[r²SCAN+rVV10] atomic H adsorbed on GaAs(110), with one OH on each top Ga and one H on each top As, coverage of 0.74 × 10¹⁴ cm⁻² (remark: the surface is metastable, as it has a lower form; at best metastable, as a reacted form is lower in r2SCAN+rVV10; a bond of the surface opens): closest bonding distance of adsorbate H to surface As = 1.50 angstrom